In2Se3S2 in Cm / r²SCAN+D3(BJ) / volume per atom: 25 Å^3/atom
scheelite-type barium tungstate, -1.2% axial strain in the [001] direction / HSE06 / average transverse strain: 0.341 %
antimony telluride (Sb2Te3) in R-3c / PBEsol / formation energy from the elements: 0.0 eV per atom [lab value: Sb2Te3 (rhombohedral, R-3m): formation enthalpy -56.5 kJ/mol, or -0.117 eV/atom (298 K)]
CaMg3La2Ir4 in C222 / N12 / calculated band gap Eg: 0.0 eV